Calculated properties

formula	symmetry	theory	remark	result	experiment
GaAs (110) on top of KTaO<sub>3</sub> (110), fit 3	-	r2SCAN+rVV10 with HSE06 band edges	-	valence offset (film less substrate) 3.39 eV; conduction offset (film less substrate) 1.27 eV	-
HfS<sub>2</sub> (0001) with a rhombohedral Al<sub>2</sub>O<sub>3</sub> (0001) overlayer	-	r2SCAN+rVV10	-	work of separation 0.420 J/m²; shortest distance across 2.64 Å; interface dipole 0.372 eV	-
I4/m Ti5Se4(100) on R3m BaTiO3(11-20)	-	r2SCAN+rVV10	-	shortest distance across 1.87 Å; interface dipole -0.0911 eV	-
MoSe<sub>2</sub> (0001) with an Y<sub>2</sub>SiO<sub>5</sub> (20-1) overlayer	-	r2SCAN+rVV10	-	work of separation 0.382 J/m²; shortest distance across 2.72 Å; interface dipole 0.102 eV	-
AlInP<sub>2</sub> (100) [zincblende (110)] on top of Ag<sub>2</sub>GeS<sub>3</sub> (100)	-	r2SCAN+rVV10 with HSE06 band edges	-	valence offset (film less substrate) 0.544 eV; conduction offset (film less substrate) 1.11 eV	-
ZnAl<sub>2</sub>S<sub>4</sub> (110) with a ScF<sub>3</sub> (110) overlayer	-	r2SCAN+rVV10	-	work of separation 0.967 J/m²; shortest distance across 1.80 Å; interface dipole 0.630 eV	-
GaAs0.625Sb0.375/In0.4375Ga0.5625As on InP(001)	-	HSE06+SOC	-	electron barrier from the first layer into the second -0.340 eV; hole barrier from the first layer into the second 0.331 eV; calculated first layer's gap 0.637 eV; calculated second layer's gap 0.627 eV	-
interface of Mg<sub>0.1875</sub>Cd<sub>0.0625</sub>Zn<sub>0.75</sub>O with Mg<sub>0.3125</sub>Cd<sub>0.0625</sub>Zn<sub>0.625</sub>O, strained to Mg<sub>0.1875</sub>Cd<sub>0.0625</sub>Zn<sub>0.75</sub>O (10−10)	-	HSE06+SOC	-	electron barrier from the first layer into the second 0.165 eV; calculated first layer's gap 2.70 eV; calculated second layer's gap 2.88 eV	-
interface of β-Al<sub>0.75</sub>In<sub>0.5</sub>Ga<sub>0.75</sub>O<sub>3</sub> with β-Ga<sub>2</sub>O<sub>3</sub>, strained to β-Al<sub>0.75</sub>In<sub>0.5</sub>Ga<sub>0.75</sub>O<sub>3</sub> (001)	-	a dielectric-dependent hybrid+SOC	this method failed a lab check: barrier for holes	hole barrier from the first layer into the second 0.00516 eV	-
rhombohedral GeTe (11-20) with a BaSiO<sub>3</sub> (001) overlayer	-	r2SCAN+rVV10	-	work of separation 0.461 J/m²; shortest distance across 1.96 Å; interface dipole -1.69 eV	-
InP (110) on top of CaO<sub>2</sub> (001)	-	r2SCAN+rVV10 with HSE06 band edges	-	valence offset (film less substrate) 1.48 eV; conduction offset (film less substrate) -2.25 eV	-
P6/mmm LaGa2(10-12) on Cmcm InPO4(112)	-	r2SCAN+rVV10	this method failed a lab check: work of separation	work of separation 2.27 J/m²	-
Ca<sub>2</sub>Pb<sub>3</sub>O<sub>8</sub> (calcium lead oxide)	R-3m	DFT-r2SCAN	-	net moment 0.0 μB/atom	-
BaSiO<sub>3</sub> (001) on top of rhombohedral LaAlO<sub>3</sub> (0001)	-	r2SCAN+rVV10 with HSE06 band edges	-	valence offset (film less substrate) 0.0516 eV; conduction offset (film less substrate) 1.27 eV	-
Y<sub>2</sub>SiO<sub>5</sub> (001) (X2 oxyorthosilicate structure) covered by In (101)	-	r2SCAN+rVV10 with HSE06 band edges	-	electron barrier 2.61 eV	-
Ta<sub>3</sub>N<sub>5</sub> (110) with a ZnSiN<sub>2</sub> (010) overlayer	-	r2SCAN+rVV10	-	work of separation 1.91 J/m²; shortest distance across 1.73 Å; interface dipole 0.311 eV	-
BaSnO<sub>3</sub> (110) with a CaMg<sub>2</sub>Sb<sub>2</sub> (0001) overlayer	-	r2SCAN+rVV10	-	work of separation 1.21 J/m²; shortest distance across 1.90 Å; interface dipole -0.938 eV	-
P-3m1 BaMg2Bi2(0001) on Fm-3m Ba2MgWO6(100)	-	r2SCAN+rVV10	-	work of separation 1.13 J/m²; shortest distance across 2.04 Å; interface dipole 0.343 eV	-
Fm-3m Cu(100) on P63mc GaN(11-20)	-	r2SCAN+rVV10 with HSE06 band edges	this method failed a lab check: a barrier's change between two metals on one substrate	electron barrier 1.15 eV; hole barrier 2.05 eV	Cu on GaN: Schottky barrier for electrons 0.85 eV (XPS)
Zn<sub>2</sub>SnO<sub>4</sub> (101) [spinel (111)] with a Ti (10-11) overlayer	-	r2SCAN+rVV10	-	shortest distance across 1.86 Å; interface dipole 0.784 eV	-
zinc-blende BN (100) with a NbAu<sub>2</sub> (11-20) overlayer	-	r2SCAN+rVV10	this method failed a lab check: work of separation	work of separation 2.87 J/m²	-
Cmcm TlI(010) on R-3c Al2O3(01-12), fit 2	-	r2SCAN+rVV10 with HSE06 band edges	-	valence offset (film less substrate) 2.77 eV; conduction offset (film less substrate) -3.18 eV	-
NaAlF<sub>4</sub> (010) with an Al (100) overlayer	-	r2SCAN+rVV10	this method failed a lab check: work of separation	work of separation 0.223 J/m²	-
rhombohedral CuAlO<sub>2</sub> (01-12) with a Ba<sub>2</sub>ZrO<sub>4</sub> (001) overlayer	-	r2SCAN+rVV10	-	work of separation 0.892 J/m²; shortest distance across 1.90 Å; interface dipole -2.93 eV	-